Simulation summary

Ag3SbF12(001) surface (P-1) (top layer half a plane of F, then F and F, from the bulk band edges) was studied in HSE06, where its ionization potential equals 8.69 eV.